DFT results

La2Pt4Al3Si (P-4m2) by LAK => density of states within about 0.2 eV of the Fermi level 0.516 states/eV per atom
SrPd2SnP (I4mm) by HSE => density of states within about 0.2 eV of the Fermi level 0.305 states/eV per atom
UIrGa5 (P4/mmm), [100] axis strained uniaxially by +1.5% by PBEsol+SOC => density of states within about 0.2 eV of the Fermi level 0.669 states/eV per atom
VTiAs2 (Pmc21) by GGA-PBEsol => density of states within about 0.2 eV of the Fermi level 0.754 states/eV per atom, shear modulus (Hill average) 84.33 GPa, Young's modulus (Hill average) 208.4 GPa, Poisson's ratio (Hill average) 0.236, longitudinal speed of sound in a polycrystal 6.103 km/s, transverse speed of sound in a polycrystal 3.589 km/s
ThCr2Si2-type BaPd2As2 (I4/mmm), 1.5 GPa by r²SCAN => density of states within about 0.2 eV of the Fermi level 0.425 states/eV per atom
Ge3SiC2 (Imm2) by LAK => density of states within about 0.2 eV of the Fermi level 0.208 states/eV per atom
ScRhSnAl4 (P4/mmm), -1% (100) biaxial strain by HISS => density of states within about 0.2 eV of the Fermi level 0.233 states/eV per atom, energy relative to the unstrained cell 2.643 meV/atom, mean in-plane stress, positive in tension -2.482 GPa
Ni6BBi2 (Fm-3m) by MS2 => density of states within about 0.2 eV of the Fermi level 0.807 states/eV per atom
Mg5Cd (Amm2), in the unit cell of Mg5In by r²SCAN => density of states within about 0.2 eV of the Fermi level 0.332 states/eV per atom, shear modulus (Hill average) 20.69 GPa, Young's modulus (Hill average) 52.43 GPa, Poisson's ratio (Hill average) 0.267, longitudinal speed of sound in a polycrystal 4.768 km/s, transverse speed of sound in a polycrystal 2.688 km/s
CoCu5Ni2 (I4/mmm) by WC => density of states within about 0.2 eV of the Fermi level 1.101 states/eV per atom, spin polarisation near the Fermi level -51.07 %, largest spin moment on one atom 1.470 μB
SnTe2 (P63mc), -3% uniaxial strain along [0001] by r2SCAN+D3(BJ) (remark: doubtful) => density of states within about 0.2 eV of the Fermi level 0.345 states/eV per atom
Ti3VCrN5 (R3m), +2% biaxial strain in the (0001) plane by WC => density of states within about 0.2 eV of the Fermi level 0.498 states/eV per atom, spin polarisation near the Fermi level -1.54 %, largest spin moment on one atom 2.051 μB
Ti5Ni3 (P4/mmm) by r²SCAN => density of states within about 0.2 eV of the Fermi level 0.972 states/eV per atom
SrZnIn (C2/m) by LDA => density of states within about 0.2 eV of the Fermi level 0.505 states/eV per atom
Sr2AuAl (R3m), in the unit cell of Sr2RhAl by GGA-PBEsol => density of states within about 0.2 eV of the Fermi level 1.050 states/eV per atom, mean Fermi velocity 3.215 10⁵ m/s
FeB-type zirconium monogermanide by GGA-PBEsol => density of states within about 0.2 eV of the Fermi level 0.236 states/eV per atom, shear modulus (Hill average) 79.73 GPa, Young's modulus (Hill average) 200.5 GPa, Poisson's ratio (Hill average) 0.257, longitudinal speed of sound in a polycrystal 5.730 km/s, transverse speed of sound in a polycrystal 3.276 km/s